Calculated properties

reaction RuO4(g) + 1/3 (CH3)3CNH2(g) → Ru(s) + 4/3 CO2(g) + 1/3 NH3(g) + 4/3 H2O(g); ωB97M(2) with measured sublimation enthalpies (remark: the same calculation in ωB97M-V missed its lab check); reaction enthalpy at 298 K -5.79 eV
reaction Mo(C6H6)(CO)3(g) + 3/4 CH3CH(CH3)OH(g) → Mo(s) + 5/4 C6H6(g) + 3/4 CH3C(CH3)O(g) + 3/2 CO2(g); ωB97M(2) with measured sublimation enthalpies (remark: the same calculation in ωB97M-V missed its lab check); reaction enthalpy at 298 K -0.90 eV
reaction Ir(CH2CHCHCH2)Cp(g) + 7/2 H2(g) → Ir(s) + 9/2 C2H4(g); ωB97M-V with measured sublimation enthalpies (remark: this method missed its lab check); reaction enthalpy at 298 K -0.43 eV
reaction Rh(Me-amd)(CO)2(g) + NH3(g) → Rh(s) + 3 HCN(g) + 2 CO(g) + 5/2 H2(g) + CH4(g), Me-amd: N,N'-dimethylacetamidinate; CCSD(T) with measured sublimation enthalpies; reaction enthalpy at 298 K 3.78 eV